Computed values

Compound & System & Method & Remark & Result \\
\hline
amorphous SiO2 surface with 4.1 fluorine atoms per square nanometer & etch step (*O)2SiF2 + HF(g) → (*O)SiF3 + *OH (HF breaking the Si-O back bond; once the site has reacted with 1 HF), at the Si atom initially bonded to two F (1.56, 1.57 Å) and two O (1.60, 1.60 Å), 1.60 Å bond cleaved, 1.45 nm² surface cell & rev-vdW-DF2//r²SCAN+rVV10 & not checked against measurements; one patch of a glass that a learned potential made; one site of one small amorphous model; the surface is metastable, as it has a lower form & adsorption energy E_ads before reaction (negative = exothermic) -0.31 eV; energy change on forming the product from the separated reactants -0.33 eV; net energy change from non-interacting reactants to product at the preferred site among those tested -0.63 eV \\
F-terminated Si(100)-(2×1), one F per dimer atom & etch step (*Si)2(*SiF)SiF + HF(g) → (*Si)2SiF2 + *SiHF (HF breaking the Si-Si dimer bond), A = 1.18 nm² per surface cell & ωB97M-V//r²SCAN+rVV10 with a CCSD(T) cluster correction & not checked against measurements & E_ads before reaction (negative = bound) -0.38 eV \\
bare Ge(100), with buckled dimers (p(2×2)) & reaction Ta(NMe2)5 → Ta(NMe2)4* + NMe2* (dissociative adsorption), 1.28 nm² cell & RPBE//r²SCAN+rVV10 & not checked against measurements & E_ads before reaction (negative = bound) 0.97 eV; E(product) − E(separated reactants) 0.43 eV; product energy referenced to the separated reactants, at the energetically preferred site found 0.67 eV \\
β-Si3N4(0001) terminated with 6.0 NH2 and 6.0 NH groups per nm² & reaction N-H* + Y(MeCp)3 → N-Y(MeCp)2* + MeCpH (first ligand exchange), lateral cell size 1.50 nm² & rev-vdW-DF2//r²SCAN+rVV10 & not checked against measurements & adsorption energy E_ads of the reactant (negative = exothermic) -0.92 eV; energy of the separated products relative to the separated reactants 0.58 eV; reaction energy at the best site found, after byproduct desorption and relative to the separated reactants 0.32 eV; relative energy of the adsorbed product state before desorption (separated reactants = 0) 0.05 eV; ΔE_des (gaseous product) 0.53 eV \\
amorphous Al2O3 with 7.2 OH per nm² & etch step HCl(g) → Cl (held as an anion, near the surface but with no covalent bond to it) + H (on 1 OH), with the surface's O-H formed, and O-H parted (HCl splitting its H-Cl bond, starting over Al and O), 1.11 nm² cell & rev-vdW-DF2//r²SCAN+rVV10 & not checked against measurements; one patch of a glass that a learned potential made; the surface is metastable, as it has a lower form & E_ads before reaction (negative = bound) -0.48 eV; energy of the product relative to the separated reactants -1.10 eV \\
amorphous HfO2 with 6.7 OH per nm² & reaction O-H* + TiCl4 → O-TiCl3* + HCl (first ligand exchange), 1.19 nm² cell & r²SCAN+rVV10 & not checked against measurements; one patch of a glass that a learned potential made & adsorption energy E_ads of the reactant (negative = exothermic) -2.14 eV; energy of the separated products relative to the separated reactants -0.75 eV; reaction energy at the best site found, after byproduct desorption and relative to the separated reactants -1.48 eV \\
hydroxylated hexagonal La2O3(0001) with a surface OH concentration of 10.0 × 10¹⁴ cm⁻² & reaction O-Zr(NEtMe)3* + H2O → O-Zr(NEtMe)2(OH)* + HNEtMe (co-reactant's ligand exchange; following O-H* + Zr(NEtMe)4 → O-Zr(NEtMe)3* + HNEtMe; the grafted Zr is bonded to one O and one OH of the surface), lateral cell area of 1.20 nm² & rev-vdW-DF2//r²SCAN+rVV10 & not checked against measurements & E_ads before reaction (negative = bound) -0.78 eV; overall reaction energy, from separated reactants to separated products -0.21 eV; energy change from separated reactants to products still adsorbed on the surface -1.29 eV; energy required to desorb the gaseous product 1.08 eV \\